Computed values

Task: estimate the r2SCAN meta-GGA result for Pt3Ag in R-3m.
Answer: E_f 0.0 eV per atom

Task: estimate the r2SCAN+U result for SrLa3MgCoO8 in Cm.
Answer: E_f -3.1 eV per atom

Q: What does r2SCAN meta-GGA give for ThCr2Si2-type SrRh2As2?
A: The magnetization M is 0.0 μB per atom.

Task: estimate the r2SCAN+rVV10 result for Na2Au in I4/mcm.
Answer: magnetization M 0.0 μB per atom

Q: What does r2SCAN meta-GGA give for Ni3Sn-type LaAl3 in P63/mmc?
A: The volumetric mass density is 4.07 g/cm3, the decomposition energy (negative if stable) is -29 meV per atom, the cohesive energy is 4.16 eV per atom and the D(EF) is 0.34 per eV per atom.
When LaAl3 (P63/mmc) is measured, the density is 4.12 g/cm³ (X-ray density).

Task: estimate the r2SCAN meta-GGA result for SrLa3AlN3 in I4mm.
Answer: calculated band-gap energy 0.0 eV

Q: What does PET-OMat, by classical dynamics at 300 K give for TbYSb2 in P4/mmm (temperature: 1200)?
A: The coefficient of linear thermal expansion (CLTE) at room temperature from MD simulations using a universal machine-learning potential is 12.1 ppm/°C.

Q: What does r2SCAN+rVV10 give for CsSc13In12Hf5Se36 in P2/m?
A: The E_f is -1.4 eV per atom.

Q: What does r2SCAN meta-GGA give for Sr3CdB8S16 in P2?
A: The volume is 19 A^3/atom.

Task: estimate the r2SCAN meta-GGA result for Sr3Ti2O7 in P4/mmm.
Answer: E_f -3.4 eV per atom

Task: estimate the r2SCAN meta-GGA result for a (01-12) slab of Mg3V2O8 in R-3m.
Answer: E_surf 1.2 J/m2

Task: estimate the HSE06 hybrid DFT result for MgIn2GeN4 in I-42m.
Answer: calculated smallest direct gap 1.95 eV and calculated Eg (with SOC) 1.94 eV

Q: What does r2SCAN meta-GGA give for Nb6O in Pmma?
A: The magnetization M is 0.0 μB per atom.

Task: estimate the the study of adsorption in HSE06+D4 (starting from r2SCAN+rVV10's structures) result for a (001) slab of Cd2Ga2Te5 in C2.
Answer: O adsorption energy (HSE06+D4) 1.79 eV, S adsorption energy (HSE06+D4) 0.30 eV and HSE06+D4 adsorption energy difference (O minus S) 1.49 eV

Q: What does r2SCAN meta-GGA give for a (0001) slab of Hf9Si8N16 in P31m?
A: The Ead (intact H2O, r2SCAN) is -0.15 eV.

Task: estimate the a learned potential, on a structure that the potential relaxed and DFT didn't result for Hf7Ni16Si16 in P4/mmm.
Answer: volume after relaxation with a machine-learning interatomic potential instead of DFT 13.67 A^3/atom, MLIP formation energy (MLIP-relaxed structure, no DFT relaxation) -0.681 eV per atom and energy relative to competing phases from a machine-learning potential, on a geometry optimized with the potential but not with DFT 61 meV per atom